Q: What does DFT (PBEsol) give for ordered NbAs₀.₂₅P₀.₇₅ [C2] (+0.75% biaxial strain in the (010) plane)?
A: The volume is 16.1 Å³ per atom.

Q: What does r2SCAN meta-GGA give for PbSn4Te5 [I4/mmm] (+1% biaxial strain in the (100) plane)?
A: The calculated smallest direct gap is 0.317 eV.

Task: estimate the MACE-MPA-0+D3(BJ) (machine-learned potential) result for YSc₂N₃ [C2/m] (+1% biaxial strain in the (001) plane).
Answer: lowest optical phonon at the zone centre (negative if imaginary) 168.6 cm⁻¹

Task: estimate the optB88-vdW result for WReS₄ [P6̄m2] (at 1.5 GPa).
Answer: volume 17.8 Å³ per atom